Computed values

Task: estimate the SCAN result for Hf$_2$CSe [P6$_3$/mmc] (+2.4% biaxial strain in the (0001) plane, other dimensions held).
Answer: computed electronic band gap 0.00 eV

Q: What does HSE12 give for CoAu2Ni2 [I4mm]?
A: The computed electronic band gap is 0.00 eV.

Task: estimate the DFT-HSE06 result for AuSn$_4$InSb$_4$ [P2] (at 3 GPa).
Answer: computed electronic band gap 0.00 eV

Q: What does rev-vdW-DF2 give for La2GeCl2 [R-3m] (+1.6% biaxial strain in the (0001) plane)?
A: The computed electronic band gap is 0.45 eV.